formula & space group & method & net moment [μB per atom] \\
\hline
corundum-type Mg4Ta2O9 & P-3c1 & HSE06 hybrid DFT & 0.00 \\
Ti$_2$ThCu$_2$O$_7$ & Cmcm & HSE06 hybrid DFT & 0.00 \\